Simulation summary

Crystal, Space group, System, Theory, Remark, Calculated bandgap [eV], experiment
Pb6Sn2TeS3Se4, Cm, -, evGW@r2SCAN, -, 0.5, -
TiRh5, Cmmm, -, HSE06 hybrid DFT, -, 0.0, -
K2PtH4, P42/mnm, "(100) surface, 8.3 Å film", MS2, -, 3.1, -
palladium diselenide (PdSe2), -, "thin (11-20)-oriented layer, about 8 Å thick, with Sn for the outermost Pd", HISS, -, 0.0, -
YScCO, C2/m, -, revTPSS, -, 0.3, -
TiVC, I-4m2, -, WC, -, 0.0, -
Rb2NaZrOF5, I4mm, "(100) surface plane, 6.1 Å film", r2SCAN meta-GGA, -, 5.1, -
Be3HgS4, P-43m, -, DFT (PBEsol), -, 2.3, -
ilmenite cadmium metastannate, -, -, CAM-B3LYP, -, 5.8, band gap = 3.07 eV (ilmenite)
Ru3Pd3Al4Ga2, C2/m, -, SG4, -, 0.0, -
CsRb3Au4, R-3m, "(11-20) surface plane, 11.5 Å film", HISS, -, 1.2, -
NaSr3Sb2H, Immm, "(100) surface plane, 4.7 Å film", HSE06 hybrid DFT, -, 1.3, -
ScGeO, P4/nmm, "(100) surface plane, 7.4 Å film", HSE06 hybrid DFT, -, 0.0, -
NbCu2, I4/mmm, -, HSE12s, -, 0.0, -
WIr2Al, -, "thin (110)-oriented layer, about 10 Å thick", DFT (PBEsol), -, 0.0, -
BaNi3, P6_3/mmc, "(10-10) surface plane, 10.6 Å film", HSE06 hybrid DFT, -, 0.0, -
Sn2GeSi, P-3m1, "(10-10) surface plane, 11.0 Å film, hydrogen-capped", HSE12s, -, 0.0, -
Pt2Al3, P-3m1, "(11-20) surface plane, 6.3 Å film", rMS-RPBEl, -, 0.0, -
In2Al5GaTe4S4, Cm, -, r2SCAN+D3(BJ), -, 0.3, -
Ba2In2AsP, Pmn2_1, -, HSE06 hybrid DFT, -, 0.0, -
LaPtGa2, -, "(001) film, about 9 Å thick (on the ordered crystal's own axes), with Al for the outermost Ga", HSE06 hybrid DFT, -, 0.0, -
HfTiMoNi, P4mm, -, rev-vdW-DF2, -, 0.0, -
Hf3AuCu2Zn3, P-62m, "(10-10) surface plane, 6.0 Å film", BEEF-vdW, -, 0.0, -
Nb8V2Mo, C2/m, "(100) surface, 22.6 Å film", DFT (PBEsol), -, 0.0, -
La4RuCu2Au, Pmm2, -, SG4, -, 0.0, -
RhNiSi4, R-3m, -, HSE06 hybrid DFT, -, 0.0, -
YZn3, Pnma, "(001) surface plane, 9.9 Å film", HSE06 hybrid DFT, -, 0.0, -
PdSe6I2, P-1, -, rVV10, -, 0.4, -
At2Br5Cl, Cm, -, HSE06+D3(BJ), doubtful: it relaxed to a cell whose proportions differ from the given one's by over 8%, 2.0, -
FePd2Zn, P4/mmm, "(110) surface plane, 3.9 Å film", HSE06 hybrid DFT, -, 0.0, -
MgHg2Se3, Imm2, "(100) surface plane, 4.3 Å film", HSE06 hybrid DFT, -, 2.5, -
NiI3, P321, -, r2SCAN meta-GGA, -, 0.0, -